Simulation summary

Crystal, Space group, Theory, Result
ScNbCo2Bi2, Pmn21, r2SCAN, "m*h,a 0.50 mₑ; mh* (∥ c) 1.0 mₑ"
triclinic Pb2RhF8, "P-1, #2", r2SCAN, hole effective mass at 21° from [10−1] 1.8 mₑ; hole effective mass at 17° from [01−1] 2.0 mₑ; hole effective mass at 6° from [111] 4.9 mₑ
monoclinic CoScCl6, "C2, #5", r2SCAN+U+rVV10, "hole effective mass at 3° from [101] 1.6 mₑ; m*h,b 3.4 mₑ; hole effective mass at 4° from [10−1] 20 mₑ"
orthorhombic Ca11InSb9, "Iba2, #45", r2SCAN+rVV10, "m*h,b 0.40 mₑ; mh* (∥ c) 0.50 mₑ; m*h,a 0.54 mₑ"
orthorhombic Pb2CuUS5, "Cmc21, #36", r2SCAN, "mh* (∥ c) 0.89 mₑ; m*h,a 0.94 mₑ; m*h,b 33 mₑ"
In2TeSe4, I4/m, r2SCAN+rVV10, effective hole mass parallel to the ab plane 1.4 mₑ; mh* (∥ c) 2.1 mₑ
rhombohedral K2VTe3O12, "R-3m, #166", r2SCAN, effective hole mass parallel to the ab plane 12 mₑ; mh* (∥ c) 33 mₑ
monoclinic Rb3KTl2Br6, "C2/m, #12", r2SCAN+rVV10, "mh* (13° from a) 5.0 mₑ; m*h,b 7.4 mₑ; m* of holes at 13° from the normal to (001) 9.1 mₑ"
KAlW2O8, P-3m1, r2SCAN, effective hole mass parallel to the ab plane 2.3 mₑ; mh* (∥ c) 5.2 mₑ
tetragonal perovskite Bi2ZnVO6, -, r2SCAN+U, effective hole mass parallel to the ab plane 2.9 mₑ
monoclinic NaHBrCl, "Cm, #8", r2SCAN+rVV10, "mh* (7° from a) 1.4 mₑ; m*h,b 3.2 mₑ; m* of holes at 7° from the normal to (001) 14 mₑ"
tetragonal Na5Ho4Si4O16F, "I-4, #82", r2SCAN, effective hole mass parallel to the ab plane 20 mₑ; mh* (∥ c) 4.5 mₑ
monoclinic Rb2AcPuS4, "P2/m, #10", r2SCAN+rVV10, "m*h,b 2.6 mₑ; mh* (2° from a) 5.5 mₑ; m* of holes at 2° from the normal to (001) 30 mₑ"
AcScIrO6, P312, r2SCAN, effective hole mass parallel to the ab plane 3.9 mₑ; mh* (∥ c) 6.7 mₑ
hexagonal La2Si3O9, "P63/m, #176", r2SCAN, effective hole mass parallel to the ab plane 8.1 mₑ; mh* (∥ c) 1.8 mₑ
MgMnGa4Se8, C2, r2SCAN+rVV10, "m*h,b 2.1 mₑ; hole effective mass at 9° from [10−1] 3.0 mₑ; hole effective mass at 9° from [101] 4.3 mₑ"